Co₃VY (I-4m2, #119) | r2SCAN meta-GGA | crystal density 6.87 g/cc | decomposition energy (negative if stable) 171 meV/atom | cohesive energy (E_coh) 4.57 eV per atom | DOS at E_F 0.91 per eV per atom